GdCuIn in P-62m by r²SCAN → formation energy -0.46 eV/atom
yttrium hydride oxide in R-3m by vdW-DF3-opt2 → formation energy -2.44 eV/atom